DFT results

Calculations on tricarbonyl(trimethylenemethane)ruthenium adsorbed on a full inhibitor layer of trimethoxy(phenyl)silane (bound by SiPh(OMe)3 + H* → SiC8H11O2* + CH4O; 2.1 per nm²) on OH-terminated amorphous SiO2 (4.1 OH nm⁻²) (1.45 nm² supercell) with transition-state theory on optB88-vdW//r2SCAN+rVV10 (remark: not checked against measurements; one patch of a glass that a learned potential made; the slab has a lower form; with estimated vibrations) yield a Arrhenius activation energy of molecular desorption (250 °C) of 0.73 eV, a log10 of the rate constant of molecular desorption in s⁻¹ (150 °C) of 8.8, a log10 of the rate constant of molecular desorption in s⁻¹ (250 °C) of 10.5 and a log10 of the rate constant of molecular desorption in s⁻¹ (350 °C) of 11.6.
Calculations on N,N-dimethylaniline adsorbed on amorphous Si3N4 with 4.3×10¹⁴ cm⁻² NH2 and 4.3×10¹⁴ cm⁻² NH (1.16 nm² supercell) with transition-state theory on r2SCAN+rVV10 (remark: not checked against measurements; one patch of a glass that a learned potential made; the reference surface relaxed to a lower form; the slab has a lower form) yield a Arrhenius activation energy of molecular desorption (250 °C) of 0.68 eV, a log10 of the prefactor of molecular desorption in s⁻¹ (250 °C) of 17.5, a log10 of the rate constant of molecular desorption in s⁻¹ (150 °C) of 9.3, a log10 of the rate constant of molecular desorption in s⁻¹ (250 °C) of 10.9, a log10 of the rate constant of molecular desorption in s⁻¹ (350 °C) of 11.9 and a log10 of the rate constant of molecular desorption in s⁻¹ (450 °C) of 12.7.